Calculated properties

Task: estimate the PBEsol result for Zn_Hg^{0} (next to 3 Se and 1 Te) in ordered Hg0.5Zn0.5Se0.5Te0.5 (space group R3m) (32-atom host supercell).
Answer: computed ε(lowest unoccupied) − ε(highest occupied) 0.000 eV